At the r²SCAN ΔSCF level, an O atom (neighbours Zn at 2.08 Å (which has 4 O), In at 2.18 Å (6 O), In at 2.19 Å (5 O), In at 2.27 Å (5 O)) in low-density amorphous structure of InGaZnO₄ at 4.75 grams per cubic centimetre (no defects, quench #3) (remark: not checked against measurements; a learned potential made the glass) shows a core-electron binding energy shift ΔCEBE of O 1s from the O mean in the defect-free film of 0.03 eV.